Calculated properties

DFT (r2SCAN) gives O at an interstitial site in amorphous InGaZnO₄ formed by cooling at 270 K/ps (charge -2, as an oxide ion, with O bonded to Zn at 2.05 Å, In at 2.11 Å, In at 2.12 Å, Zn at 2.21 Å) (remark: a learned potential made the glass) a largest harmonic vibrational wavenumber with only the defect atoms free to move of 512 cm⁻¹ and a Bader charge on that O atom of -1.28 e.
DFT (r2SCAN) gives interstitial F in amorphous In-Ga-Zn oxide (In:Ga:Zn = 2:2:1) (charge -1, as a fluoride ion, with F bonded to Ga at 2.15 Å, Ga at 2.25 Å, In at 2.27 Å) (remark: a learned potential made the glass) a largest harmonic vibrational wavenumber with only the defect atoms free to move of 328 cm⁻¹ and a Bader charge on that F atom of -0.81 e.
DFT (r2SCAN) gives F interstitial in an amorphous In-Zn mixed oxide (In:Zn = 2:1 by moles of metal) (charge -1, as a fluoride ion, with F bonded to In at 2.10 Å, Zn at 2.22 Å, In at 2.47 Å) (remark: a learned potential made the glass) a largest harmonic vibrational wavenumber with only the defect atoms free to move of 418 cm⁻¹ and a Bader charge on that F atom of -0.81 e.
DFT (r2SCAN) gives F on O's site in amorphous In-Ga oxide (In:Ga = 1:5) (charge +1, as a fluoride ion, with F bonded to Ga at 1.90 Å, Ga at 1.98 Å, In at 2.57 Å) (remark: a learned potential made the glass) a largest harmonic vibrational wavenumber with only the defect atoms free to move of 472 cm⁻¹ and a Bader charge on that F atom of -0.79 e.
DFT (r2SCAN) gives F interstitial in an amorphous Ga-Zn mixed oxide (Ga:Zn = 1:1 by moles of metal) (charge -1, as a fluoride ion, with F bonded to Zn at 1.97 Å, Ga at 2.05 Å, Zn at 2.43 Å) (remark: a learned potential made the glass) a largest harmonic vibrational wavenumber with only the defect atoms free to move of 379 cm⁻¹ and a Bader charge on that F atom of -0.80 e.
DFT (r2SCAN) predicts that F interstitial in 1:2:1 (In:Ga:Zn) amorphous In-Ga-Zn oxide (charge -1, as a fluoride ion, with F bonded to Zn at 2.05 Å, Zn at 2.14 Å, In at 2.38 Å) (remark: a learned potential made the glass) has a largest harmonic vibrational wavenumber with only the defect atoms free to move of 320 cm⁻¹ and a Bader charge on that F atom of -0.80 e.
DFT (r2SCAN) gives the F dopant at the O site of amorphous In-Ga-O with cation ratio In:Ga = 1:2 (charge -1, as a fluoride ion, with two electrons trapped near it, with F bonded to Ga at 1.85 Å, In at 2.36 Å) (remark: a learned potential made the glass) a largest harmonic vibrational wavenumber with only the defect atoms free to move of 462 cm⁻¹ and a Bader charge on that F atom of -0.79 e.
DFT (r2SCAN) gives interstitial O in amorphous In-Ga-Zn oxide (In:Ga:Zn = 4:1:1) (charge -2, as an oxide ion, with O bonded to Ga at 1.92 Å, In at 2.09 Å, Ga at 2.23 Å, In at 2.24 Å) (remark: a learned potential made the glass) a largest harmonic vibrational wavenumber with only the defect atoms free to move of 562 cm⁻¹ and a Bader charge on that O atom of -1.31 e.
DFT (r2SCAN) gives Cl on O's site in amorphous In-Ga-Zn oxide (In:Ga:Zn = 1:3:6) (charge +1, as a chloride ion, with Cl bonded to Zn at 2.32 Å, Ga at 2.34 Å, Zn at 2.35 Å, Zn at 2.61 Å) (remark: a learned potential made the glass) a largest harmonic vibrational wavenumber with only the defect atoms free to move of 293 cm⁻¹ and a Bader charge on that Cl atom of -0.63 e.
DFT (r2SCAN) gives N on O's site in amorphous In-Ga-Zn oxide (In:Ga:Zn = 2:1:1) (charge -1, as a nitride ion, with N bonded to In at 2.06 Å, In at 2.07 Å, In at 2.11 Å, In at 2.51 Å) (remark: a learned potential made the glass) a largest harmonic vibrational wavenumber with only the defect atoms free to move of 698 cm⁻¹ and a Bader charge on that N atom of -1.45 e.
DFT (r2SCAN) predicts that the chlorine-on-oxygen substitutional defect in amorphous indium-gallium-zinc oxide (In:Ga:Zn molar ratio of 4:2:3) (charge +1, as a chloride ion, with Cl bonded to Zn at 2.30 Å, In at 2.46 Å, In at 2.62 Å, In at 2.71 Å) (remark: a learned potential made the glass) has a largest harmonic vibrational wavenumber with only the defect atoms free to move of 337 cm⁻¹ and a Bader charge on that Cl atom of -0.66 e.
DFT (r2SCAN) predicts that interstitial O in amorphous In-Zn oxide (In:Zn = 1:1) (charge -2, as an oxide ion, with O bonded to Zn at 1.99 Å, In at 2.14 Å, In at 2.33 Å, In at 2.40 Å) (remark: a learned potential made the glass) has a largest harmonic vibrational wavenumber with only the defect atoms free to move of 461 cm⁻¹ and a Bader charge on that O atom of -1.30 e.
DFT (r2SCAN) predicts that interstitial F in amorphous In2O3 (charge -1, as a fluoride ion, with F bonded to In at 2.12 Å, In at 2.14 Å) (remark: a learned potential made the glass) has a largest harmonic vibrational wavenumber with only the defect atoms free to move of 437 cm⁻¹ and a Bader charge on that F atom of -0.79 e.
DFT (r2SCAN) gives the fluorine-on-oxygen substitutional defect in amorphous indium-gallium-zinc oxide (In:Ga:Zn molar ratio of 1:1:2) (charge -1, as a fluoride ion, with two electrons trapped near it, with F bonded to Zn at 1.95 Å, Zn at 2.00 Å) (remark: a learned potential made the glass; in a larger cell the conduction band may take its electrons) a largest harmonic vibrational wavenumber with only the defect atoms free to move of 355 cm⁻¹ and a Bader charge on that F atom of -0.80 e.
DFT (r2SCAN) gives O interstitial in an amorphous In-Zn mixed oxide (In:Zn = 5:1 by moles of metal) (charge -2, as an oxide ion, with O bonded to Zn at 2.00 Å, In at 2.13 Å, Zn at 2.18 Å, In at 2.28 Å) (remark: a learned potential made the glass) a largest harmonic vibrational wavenumber with only the defect atoms free to move of 534 cm⁻¹ and a Bader charge on that O atom of -1.29 e.
DFT (r2SCAN) predicts that F interstitial in 3:1:1 (In:Ga:Zn) amorphous In-Ga-Zn oxide (charge -1, as a fluoride ion, with F bonded to Ga at 2.13 Å, In at 2.13 Å) (remark: a learned potential made the glass) has a largest harmonic vibrational wavenumber with only the defect atoms free to move of 371 cm⁻¹ and a Bader charge on that F atom of -0.81 e.
DFT (r2SCAN) predicts that the fluorine-on-oxygen substitutional defect in amorphous indium-gallium-zinc oxide (In:Ga:Zn molar ratio of 2:1:2) (charge +1, as a fluoride ion, with F bonded to Ga at 2.05 Å, Zn at 2.07 Å, Zn at 2.13 Å) (remark: a learned potential made the glass) has a largest harmonic vibrational wavenumber with only the defect atoms free to move of 318 cm⁻¹ and a Bader charge on that F atom of -0.80 e.
DFT (r2SCAN) gives the N dopant at the O site of amorphous In-Ga-O with cation ratio In:Ga = 2:1 (charge -1, as a nitride ion, with N bonded to Ga at 1.88 Å, Ga at 1.89 Å, In at 2.06 Å, In at 2.13 Å) (remark: a learned potential made the glass) a largest harmonic vibrational wavenumber with only the defect atoms free to move of 732 cm⁻¹ and a Bader charge on that N atom of -1.60 e.